Calculated properties

Within r2SCAN+rVV10, the etch step (*O)SiF3 + COF2(g) → *OCOF + SiF4(g) (COF2 breaking the last Si-O back bond; once the site has reacted with 2 HF) on SiO$_{2}$ (amorphous, F coverage 4.1 nm⁻²) (at the Si that starts bonded to F at 1.56, F at 1.57, F at 1.57 and O at 1.60 Å, whose 1.60 Å bond breaks, 1.45 nm² cell) (remark: one patch of a glass that a learned potential made; one site of one small amorphous model; the surface is metastable, as it has a lower form) is found to have a bond length d_O–C in the product for the bond formed in the reaction of 1.33 Å.